First-principles data

compound	system	theory	remark	isotropic ¹⁷O hyperfine coupling [MHz]	principal ¹⁷O hyperfine value (smallest in size) [MHz]	principal ¹⁷O hyperfine value (middle in size) [MHz]	principal ¹⁷O hyperfine value (largest in size) [MHz]
amorphous InGaZnO4	O atom (neighbours Ga at 1.87 Å (which has 4 O), Zn at 1.88 Å (4 O), Zn at 1.92 Å (3 O); 2.94 Å from the defect) at an O vacancy (charge +1; the missing O was bonded to 3 In and 1 Zn; nearest metals In at 1.8 Å, Zn at 1.9 Å, In at 2.5 Å, In at 2.6 Å and Ga at 3.5 Å)	HSE06 on r²SCAN geometries	not checked against measurements; a learned potential made the glass; this form is never the stable one in HSE06	-48.9	-39.3	-39.4	-67.9
a-Ga-Zn-O (cation ratio Ga:Zn = 1:5)	O atom (neighbours Zn at 1.92 Å (which has 3 O), Zn at 1.93 Å (3 O), Zn at 1.93 Å (4 O), Zn at 2.28 Å (4 O); 3.29 Å from the defect) at an O vacancy (charge +1; the missing O was bonded to 4 Zn; nearest metals Zn at 1.8 Å, Zn at 2.3 Å, Zn at 2.5 Å, Zn at 2.7 Å and Zn at 3.1 Å)	r²SCAN	not checked against measurements; a learned potential made the glass; it may ionize in a larger cell; this form is never the stable one in HSE06	-36.6	-30.4	-30.5	-48.9
a-Ga-Zn-O (cation ratio Ga:Zn = 1:1)	O atom (neighbours Ga at 1.93 Å (which has 3 O), Zn at 1.96 Å (3 O), Zn at 2.01 Å (4 O), Zn at 2.18 Å (6 O); 2.59 Å from the defect) at an O vacancy holding one H (charge 0; as H on metal; the missing O was bonded to 2 Ga and 2 Zn; nearest metals Ga at 1.8 Å, Ga at 1.8 Å, Zn at 2.3 Å, Zn at 2.3 Å and Zn at 3.5 Å)	LAK on r²SCAN geometries	not checked against measurements; a learned potential made the glass; this form is never the stable one in HSE06	-73.3	-61.5	-62.0	-96.5
amorphous In-Ga-Zn-O (In:Ga:Zn = 1:1:2)	O atom (neighbours Ga at 1.91 Å (which has 4 O), Zn at 1.93 Å (3 O), Zn at 2.01 Å (4 O); 3.32 Å from the defect) at an O vacancy (charge +1; the missing O was bonded to 1 In, 1 Ga and 2 Zn; nearest metals Zn at 1.7 Å, Zn at 2.0 Å, In at 2.3 Å, Ga at 2.9 Å and Ga at 3.7 Å)	r²SCAN	not checked against measurements; a learned potential made the glass; this form is never the stable one in HSE06	-30.0	-21.4	-21.7	-46.9
amorphous In-Ga-Zn-O (In:Ga:Zn = 1:4:1)	O atom (neighbours Ga at 1.88 Å (which has 5 O), Ga at 1.89 Å (5 O), Ga at 2.02 Å (5 O); H at 2.18 Å; 2.18 Å from the defect) at interstitial H (charge 0; as H on metal; nearest metals Zn at 2.0 Å, Ga at 2.1 Å, Ga at 2.6 Å, Ga at 2.9 Å and Ga at 3.2 Å)	r²SCAN	a learned potential made the glass; this form is never the stable one in HSE06	-48.0	-26.0	-27.0	-93.0
amorphous form of Ga$_2$O$_3$	O atom (neighbours Ga at 1.85 Å (which has 3 O), Ga at 1.91 Å (5 O), Ga at 1.95 Å (5 O); 2.91 Å from the defect) at an O vacancy (charge +1; the missing O was bonded to 3 Ga; nearest metals Ga at 1.7 Å, Ga at 2.0 Å, Ga at 2.3 Å, Ga at 3.1 Å and Ga at 3.6 Å)	r²SCAN	not checked against measurements; a learned potential made the glass; this form is never the stable one in HSE06	-51.8	-40.2	-40.4	-74.8
amorphous In-Ga-Zn-O (In:Ga:Zn = 1:2:1)	O atom (neighbours Ga at 1.86 Å (which has 4 O), Zn at 1.95 Å (3 O), In at 2.10 Å (5 O); 2.91 Å from the defect) at an O vacancy (charge +1; the missing O was bonded to 2 Ga and 1 Zn; nearest metals Ga at 1.9 Å, Zn at 1.9 Å, Ga at 1.9 Å, Ga at 3.1 Å and Ga at 3.3 Å)	LAK on r²SCAN geometries	not checked against measurements; a learned potential made the glass; the structure isn't a minimum in HSE06; this form is never the stable one in HSE06	-21.9	-15.8	-16.0	-33.8
amorphous In-Ga-Zn oxide (In:Ga:Zn = 2:1:2)	O atom (neighbours Ga at 1.87 Å (which has 4 O), Zn at 1.99 Å (4 O), In at 2.16 Å (6 O); 2.61 Å from the defect) at interstitial H (charge 0; as H on metal; nearest metals Zn at 1.7 Å, Zn at 2.8 Å, Ga at 2.9 Å, In at 3.2 Å and In at 3.3 Å)	LAK on r²SCAN geometries	a learned potential made the glass; the structure isn't a minimum in HSE06; this form is never the stable one in HSE06	-33.0	-19.3	-19.5	-60.2